Calculated properties

| crystal | space group | theory | absorption of a small sphere in water (400 to 700 nm) [μm²/μm³] | absorption of a small sphere in water (700 to 1350 nm) [μm²/μm³] |
|---|---|---|---|---|
| tetragonal Fe-Co-Pt compound Fe<sub>2</sub>CoPt | No. 123 | DFT-r2SCAN | 11 | 3.2 |
| orthorhombic Zn-In-Ga-Sn compound ZnIn<sub>2</sub>GaSn<sub>2</sub> | No. 72 | DFT-r2SCAN | 6.0 | 2.5 |